{"formula": "AgPt2Ru3", "sg": "Cm, no. 8", "xc": "DFT-r2SCAN", "average volume per atom [Å^3/atom]": 14.7}
{"formula": "BiSnCuAu", "sg": "P3m1, no. 156", "xc": "PET-MAD-S 1.6 (machine-learned potential)", "average volume per atom [Å^3/atom]": 22.1}